Computed values

* Sc2HfIr9 (No. 123): DFT (r2SCAN) σ_abs/V for a small spherical nanoparticle in water at λ = 400–700 nm 13 μm²/μm³, σ_abs/V for a small spherical nanoparticle in water at λ = 700–1350 nm 3.5 μm²/μm³
* HfSbS (No. 12): DFT (r2SCAN) σ_abs/V for a small spherical nanoparticle in water at λ = 400–700 nm 18 μm²/μm³, σ_abs/V for a small spherical nanoparticle in water at λ = 700–1350 nm 8.6 μm²/μm³